Computed values

When rhombohedral potassium metaborate (R-3c, #167) is calculated with DFT (r2SCAN), the change of the gap with temperature near 300 K at a fixed lattice, with r2SCAN's phonons is -1.052 meV/K.